Fe3Pt2Ni3 [P-4m2] by SevenNet-l3i5 (machine-learned potential) -> lowest zone-centre optic mode frequency (negative when imaginary) 38.98 cm⁻¹
TaCdCu [P4/nmm, no. 129] by PET-OMat-S (machine-learned potential) -> lowest zone-centre optic mode frequency (negative when imaginary) 33.59 cm⁻¹
HgCd₆Te₇ [I4̄m2, no. 119] by MACE-MPA-0 (machine-learned potential) -> lowest zone-centre optic mode frequency (negative when imaginary) 21.28 cm⁻¹
CaMnAsH [P4/nmm, no. 129] by PET-OMat-S (machine-learned potential) -> lowest zone-centre optic mode frequency (negative when imaginary) 116.2 cm⁻¹
Ag₂IrI₆ [R3̄, no. 148] by LDA -> lowest zone-centre optic mode frequency (negative when imaginary) 40.25 cm⁻¹
Ag₄ScGaB₂S₈ [C2, no. 5] by MACE-MPA-0 (machine-learned potential) -> lowest zone-centre optic mode frequency (negative when imaginary) 35.20 cm⁻¹
Ca₂CdO₂I₂ [C2/m, no. 12] by SevenNet-0 (machine-learned potential) -> lowest zone-centre optic mode frequency (negative when imaginary) 37.67 cm⁻¹
Hf₃TiIr₆ [Amm2, no. 38] by PET-OMat-S (machine-learned potential) -> lowest zone-centre optic mode frequency (negative when imaginary) -37.84 cm⁻¹
SrHfSb₂O₈ [P3̄m1, no. 164] by PBEsol -> lowest zone-centre optic mode frequency (negative when imaginary) -103.5 cm⁻¹, strong-absorption onset (α = 10 μm⁻¹) 3.377 eV, reflectivity at 589 nm 12.63 %, refractive index at 589 nm 2.103, optical extinction coefficient at a wavelength of 589 nm 0.000, refractive index at 193 nm 2.120
PdPtCu₄Zn₆ [I4/mmm, no. 139] by PBEsol -> lowest zone-centre optic mode frequency (negative when imaginary) 39.98 cm⁻¹
FeIr2Ga3 [P4/mmm] by r²SCAN -> lowest zone-centre optic mode frequency (negative when imaginary) 68.51 cm⁻¹
MgZn₂O₃ [P3m1, no. 156], +2.4% axial strain along [112̄0] at fixed cross-section by PBEsol -> lowest zone-centre optic mode frequency (negative when imaginary) 55.90 cm⁻¹